Simulation summary

[r2SCAN+rVV10] BaSbAsO6 (11-20) (space group #149), 7.7 Å thick film: EA = 4.2 eV
[WC] chalcopyrite CuBSe2 (110) (space group #122), 5.6 Å thick film: EA = 4.3 eV
[HISS] CaOCl (space group #12), two-dimensional structure, 3 ML: EA = 3.0 eV
[hybrid DFT (HSE06)] KHBr2 (100) (space group #140), 10.9 Å thick film: EA = 1.8 eV
[PBEsol+D3(BJ)] BeZn3SeTe3 (010) (space group #8), 4.1 Å thick film: EA = 2.6 eV
[DFT (r2SCAN)] KTlCu2Cl4 (010) (space group #23), 11.0 Å thick film: EA = 2.9 eV
[MS-PBEl] Mg3S2Se (100) (space group #71), 3.7 Å thick film: EA = 2.9 eV
[DFT (r2SCAN)] Sn4GeS5Se5, two-dimensional structure (remark: doubtful): EA = 5.6 eV